HSE06 hybrid DFT gives a Si atom (bonded to 5 O at 1.65 to 1.74 Å; bonded to the added O; 1.9 Å into the amorphous SiO2 from the interface at the C face (000-1) of 4H-SiC) at interstitial O (charge -2; 0.6 Å into the amorphous SiO2 from the interface at the C face (000-1) of 4H-SiC) in a stack of nitrided SiO2 on the polar faces of 4H-SiC (remark: one small model of the interface; a lower structure may be missing) a ground-state intrinsic atomic orbital charge q_IAO of Si of 1.74 e. r²SCAN ΔSCF on r²SCAN+rVV10 geometries predicts that a C atom (bonded to H and 2 N) of intact adsorbed imidazole on hydroxyl-covered monoclinic HfO2(-111) with OH densities of 2.3 nm⁻² (terminal) and 2.3 nm⁻² (bridging) (adsorption density 0.76 nm⁻²) (remark: its lab check passed, but had no case like this) has a C 1s core-electron binding energy (CEBE) from the adsorbate-free substrate's vacuum level on a scale anchored to one measured line of 292.26 eV. binary-encounter-Bethe (BEB) theory on Hartree-Fock orbitals with an ωB97M-V threshold predicts that gaseous Hf(OEt)3 (name: triethoxohafnium) (remark: not checked against measurements; Hartree-Fock's electronic state may differ from DFT's) has a total electron-impact ionization cross section at 50 eV of 22.8 Å², a total electron-impact ionization cross section at 70 eV of 24.6 Å², a total electron-impact ionization cross section at 100 eV of 24.4 Å², a total electron-impact ionization cross section at 200 eV of 19.8 Å², a total electron-impact ionization cross section at 500 eV of 11.9 Å² and a total electron-impact ionization cross section at 1000 eV of 7.25 Å². rev-vdW-DF2 predicts that the reaction BH3* + F* → BH2* + HF* on Mo(110) precovered with 7.1 F per nm² (1.12 nm² cell) (remark: this method missed its lab check on clean surfaces' barriers; the layer rearranges into a higher form than its reference, and a lower one may exist; an adsorbed state may be short-lived) has a transition-state energy relative to the separately adsorbed products of 0.44 eV. GGA-PBEsol gives CaHfO3 perovskite (coherently strained (001) film, biaxial ε∥ = -2%, P21/m symmetry, referred to pseudocubic axes with b ≥ a) (remark: the same calculation in PBEsol on the r2SCAN+rVV10 structure missed its lab check) an optical dielectric constant along the a axis of 4.47, an electronic dielectric constant ε∞ along b of 4.38 and a clamped-ion dielectric constant in the c direction of 4.50. r²SCAN+rVV10 predicts that one W atom on free-standing monolayer 1H-MoSe2 with two neighbouring empty Se columns (where it lands) (remark: this method missed its lab check) has an atom–sheet distance, measured from the sheet's mid-plane of 1.53 Å. ωB97M-V/SMD//B3LYP-D4 with no outer waters gives the aqueous conversion of [Au(C3H3O4)(OH)(H2O)2]⁺ (square planar, singlet, ligand bound by 1 carboxyl O, protonated at carboxyl O) to [Au(C3H2O4)(H2O)2]⁺ (square planar, singlet, ligand bound by 2 carboxyl O) (balanced by liquid water; ligand, in any protonation state: malonate) (remark: not checked against measurements) a change in standard Gibbs free energy at 25 °C of 1.7 kJ mol⁻¹. HISS predicts that an O2 molecule at an interstitial site in amorphous InGaZnO with an In:Ga:Zn ratio of 10:1:1 (adjacent to a void, where the 0 charge state is a spin-triplet O2 molecule with one O coordinated to In at 2.64 Å and the other to no cation, EF at the conduction band edge, with respect to gaseous O2) (remark: a learned potential made the glass; not checked against measurements, and a related check on crystals missed; without dispersion; one site in one model; includes a lasting rearrangement of the glass) has an E_f (q = -2) of -0.75 eV. rev-vdW-DF2//r²SCAN+rVV10 gives the reaction MoCp2H2 → C10H11Mo* + H* (by C-H scission; MoCp2H2 = bis(cyclopentadienyl)dihydridomolybdenum) on bare (111) face of copper (0.88 nm² periodic slab model) (remark: not checked against measurements) a reaction energy to the adsorbed products, relative to the separated reactants of -1.11 eV. rev-vdW-DF2 gives a bilayer of α-In2Se3 (fourfold side up) on α-In2Se3 (fourfold side down) in AbBcA AcBbA stacking (at +4% biaxial strain, sites lettered from the bottom, anions in capitals) (remark: not checked against measurements; rough, as the gap is nearly or fully closed; sensitive to the choice of valence shells) a total energy relative to the AbBcA BaCcB stacking of 140.56 meV per unit cell and a van der Waals gap (distance between facing atomic planes) of 3.796 Å. r2SCAN meta-GGA predicts that the hop of a single Mo impurity into an adjacent Ru vacancy in hexagonal ruthenium [P63/mmc] (2.7 Å hop along (1, 1, 0) in fractional coordinates) (remark: not checked against measurements) has a forward hop barrier of 1.94 eV. r2SCAN meta-GGA predicts that a Ga vacancy with added 2 H near the interface of amorphous HfO2 on amorphous InGa3Zn2O8 (3.0 Å into the amorphous InGa3Zn2O8 from interface 1) (remark: one site in one model; the passivant doesn't stay bonded at the defect; this method missed its lab check) has a bond length O-H (q = +2) of 0.972 Å, a harmonic O–H stretching wavenumber in charge state +2 of 3632 cm⁻¹, an anharmonic ν̃(O–H) stretch, charge state +2 of 3440 cm⁻¹, a harmonic O–deuterium stretch wavenumber, q = +2 of 2644 cm⁻¹ and an anharmonic O–D stretching-mode wavenumber (q = +2) of 2542 cm⁻¹. rev-vdW-DF2 predicts that Al(CH3O)I2(ads) on Al3Ta(110) with Al termination has an adsorption-induced change in zero-point energy of 0.02 eV, a net Bader charge of the adsorbate of -0.92 e, a change in work function due to adsorption of one adsorbate per 1.4 nm² of 0.05 eV and a highest adsorbate normal-mode frequency (harmonic approximation) of 3013 cm⁻¹. CCSD(T)//ωB97X-D3(BJ) gives the gas-phase dissociation isoprene → CH2CHCCH2 + CH3 (parent molecule: 2-methyl-1,3-butadiene) (remark: not checked against measurements) a bond dissociation energy (BDE) at 0 K of 3.91 eV. r²SCAN ΔSCF on r²SCAN+rVV10 geometries predicts that a Zr atom (in a molecule with no bond to the surface; bonded to 4 N) of intact adsorbed Zr(NEtMe)4 on amorphous SiO2 with 4.1 Si-CH3 groups/nm² (adsorption density 0.69 nm⁻²) (remark: not checked against measurements; one small patch, and a learned potential made the glass; less sure for a transition metal in a compound) has a core-level Zr 3d5/2 binding-energy shift (relative to Zr bonded to 4 N in gaseous Zr(NEtMe)4) of -0.64 eV, an initial-state part of the Zr 3d5/2 shift (relative to Zr bonded to 4 N in gaseous Zr(NEtMe)4) of -0.08 eV and a final-state (screening) part of the Zr 3d5/2 shift (relative to Zr bonded to 4 N in gaseous Zr(NEtMe)4) of -0.56 eV. binary-encounter-Bethe (BEB) theory on Hartree-Fock orbitals with an ωB97M-V threshold predicts that gaseous PbF2 (name: lead difluoride) (remark: not checked against measurements; too low, as an outer core shell is left out) has a Maxwell-averaged electron ionisation rate coefficient ⟨σv⟩ at Te = 2 eV of 4.4e-17 m³/s, a Maxwell-averaged electron ionisation rate coefficient ⟨σv⟩ at Te = 3 eV of 5.1e-16 m³/s, a Maxwell-averaged electron ionisation rate coefficient ⟨σv⟩ at Te = 5 eV of 4.4e-15 m³/s and a Maxwell-averaged electron ionisation rate coefficient ⟨σv⟩ at Te = 10 eV of 2.8e-14 m³/s.